DFT (r2SCAN) gives H_{i} in Ni3Ga4 (space group P4/mmm, tetragonal) a binding energy of a single interstitial H atom of -0.45 eV, a ΔV_rel(H_i) of 2.5 Å³ and a change in total magnetization of the cell upon insertion of one H atom of 0.00 μB.